{"compound": "MnP2O7", "space_group": "Pa-3, no. 205", "method": "r2SCAN+U", "shear modulus μ [GPa]": 54, "modulus of elasticity [GPa]": 137}